V_N near the interface of coherently strained Al0.25Ga0.75N on GaN(0001), 3.6 Å into the GaN from interface 2, the N face, (000-1), of GaN against Al0.25Ga0.75N, at a site bonded to 4 Ga, Fermi level at the VBM of GaN, against N2 molecules | DFT-r2SCAN (remark: one site in one model; not checked against measurements) | E_form(q = +3) 2.01 eV | E_form(q = +2) 1.95 eV | E_form(q = +1) 1.84 eV | E_form(q = 0) 4.25 eV | E_form(q = -1) 6.82 eV
oxygen interstitial defect in amorphous In-Ga-Zn oxide of metal composition In:Ga:Zn = 1:2:1, at a site where it rests at charge 0 as a peroxide ion, with O bonded to Ga at 1.87 Å, Zn at 2.22 Å, and O bonded to Zn at 1.96 Å, In at 2.15 Å, Fermi level at the conduction band minimum, against ½O2 | HSE06 (relaxed in HSE06) (remark: a learned potential made the glass; not checked against measurements, and a related check on crystals missed; one site in one model) | E_form, charge state 0 1.21 eV | E_form, charge state -1 0.76 eV | E_form, charge state -2 -0.87 eV
atomic H adsorbed on Ir(111) precovered with 7.8 CO per nm², 1.03 nm² cell | RPBE//rev-vdW-DF2 (remark: the same calculation in rev-vdW-DF2 missed its lab check on clean surfaces) | ΔE_form, H2(g) reference -0.19 eV | change in adsorption energy relative to the clean surface (positive = weaker binding) 0.19 eV
Ru(CH3C(O)CC(CH3)O)(acac)(CO)2 adsorbed on Ru/Si-terminated CsCl-type RuSi(110), acac: acetylacetonate | RPBE//rev-vdW-DF2 (remark: the same calculation in rev-vdW-DF2 missed its lab check) | ΔE_form (ref. Ru(s), CH4(g), H2O(g), H2(g)) 18.04 eV
Ru(CO)3 on the (0001) surface of ruthenium | r²SCAN+rVV10//rev-vdW-DF2 (remark: the same calculation in rev-vdW-DF2 missed its lab check) | ΔE_form (ref. Ru(s), CH4(g), H2O(g), H2(g)) 4.07 eV
Al(CH3)Cp adsorbed on Al/Ir-terminated IrAl(110) | RPBE//rev-vdW-DF2 (remark: the same calculation in rev-vdW-DF2 missed its lab check) | E_f [reference phases: Al(s), CH4(g), H2(g)] 5.41 eV
Cp adsorbed on Mo(110) | r²SCAN+rVV10//rev-vdW-DF2 (remark: the same calculation in rev-vdW-DF2 missed its lab check) | energy of formation from CH4(g) and H2(g) 4.03 eV
adsorbed CNH2 on ε-TaN(10-11) (N termination) | RPBE//rev-vdW-DF2 (remark: the same calculation in rev-vdW-DF2 missed its lab check) | formation energy (gas-phase references: CH4, NH3, H2) 1.15 eV
Al(C2H5)3F adsorbed on Al-terminated γ-TiAl(110) | optB88-vdW//rev-vdW-DF2 (remark: the same calculation in rev-vdW-DF2 missed its lab check) | ΔE_form (ref. Al(s), CH4(g), HF(g), H2(g)) 1.03 eV
CHOH on tetragonal WSi2(112) with Si termination | RPBE//rev-vdW-DF2 (remark: the same calculation in rev-vdW-DF2 missed its lab check; the surface itself rearranges) | formation energy (gas-phase references: CH4, H2O, H2) 1.92 eV
acac adsorbed on Si-terminated CoSi2(111), acac: acetylacetonate | r²SCAN+rVV10//rev-vdW-DF2 (remark: the same calculation in rev-vdW-DF2 missed its lab check) | formation energy (gas-phase references: CH4, H2O, H2) 4.81 eV
CH3CCHC(CH2)O adsorbed on Co/Si-terminated CoSi(100) | r²SCAN+rVV10//rev-vdW-DF2 (remark: the same calculation in rev-vdW-DF2 missed its lab check; the slab's lower magnetic state isn't used) | formation energy (gas-phase references: CH4, H2O, H2) 5.01 eV
single Cl-for-O substitution in an amorphous oxide with cation composition In:Ga:Zn = 3:2:1, on the oxygen site formerly bound to gallium at 1.88 Å, zinc at 1.98 Å and indium at 2.36 and 2.58 Å, Fermi energy at the conduction band edge, with respect to ½Cl2 and ½O2 | HSE06 (relaxed in HSE06) (remark: a learned potential made the glass; not checked against measurements; one site in one model) | E_form, charge state +1 1.32 eV
a-Al2O3/a-InGaZn4O7 interface with a nearby oxygen vacancy, interface 2, depth 0.2 Å into a-InGaZn4O7, CN(Al) = 1, CN(In) = 1, CN(Zn) = 1, Fermi energy at the a-InGaZn4O7 VBM, molecular O2 as reference | DFT-r2SCAN (remark: one site in one model; not checked against measurements) | E_form(q = +1) 2.83 eV | E_form(q = 0) 4.20 eV
CHCHNH(ads) on NiSi2(111) with Si termination | r²SCAN+rVV10//rev-vdW-DF2 (remark: the same calculation in rev-vdW-DF2 missed its lab check) | formation energy (gas-phase references: CH4, NH3, H2) 2.19 eV
N vacancy near the Si3N4/polar-Al0.25Ga0.75N interfaces, Si3N4/Al0.25Ga0.75N interface #2 (N-polar, (000-1)), 1.4 Å on the amorphous Si3N4 side, bonded to 3 Si, E_F at the valence-band top of Al0.25Ga0.75N, N2 molecules as reference | HISS (remark: one site in one model; not checked against measurements) | E_form(q = +1) -0.28 eV | E_form(q = 0) 3.63 eV